Calculated properties

We ran LDA on MgPbO$_{2}$ (space group #129) (-0.8% strain applied along the [001] axis) and found that its mean atomic volume is 17.2 Å³ per atom. We ran PBE on Cs2Au2Br5Cl (space group Fmm2) (-1.5% biaxial strain in the (001) plane) and found that its distance from Cs to its farthest first-shell neighbor is 4.072 Å and its lattice strain perpendicular to the (001) planes is 0.893 %.